Calculations on the reaction HfCl4 → HfCl3* + Cl* at a full inhibitor layer of acetone (bound by acetone → C3H5O* + ½ H2; 4.4 per nm²) on clean (0001) facet of Ru (1.57 nm² supercell, gas pressure 10 Pa) with transition-state theory on rev-vdW-DF2//r2SCAN+rVV10 (remark: not checked against measurements; from a constrained structure, not a true saddle; the inhibitors move aside, over an unknown barrier; the product can fall back, so it assumes a further step that takes 1 s; the top may be a constrained point on the way into the layer; with estimated vibrations) yield a log10 of the net rate per site in s⁻¹, ignoring competing reactions (150 °C) of -1.6, a log10 of the net rate per site in s⁻¹, ignoring competing reactions (250 °C) of -3.8 and a log10 of the net rate per site in s⁻¹, ignoring competing reactions (350 °C) of -5.3. Calculations on the reaction C6H6O3P* + H* → C6H6 + HO3P* at a full inhibitor layer of phenylphosphonic acid (bound by PhPO3H2 + OH* → PC6H5O3* + H* + H2O; 3.3 per nm²) on a-HfO2 (6.7 OH/nm²) (in-plane cell area 1.19 nm²) with transition-state theory on optB88-vdW//r2SCAN+rVV10 (remark: r2SCAN+rVV10 missed its lab check on layers' densities and losses; one patch of a glass that a learned potential made) yield a Arrhenius activation energy of the forward reaction (250 °C) of 2.24 eV and a log10 of the rate constant of the forward reaction in s⁻¹ (250 °C) of -8.4.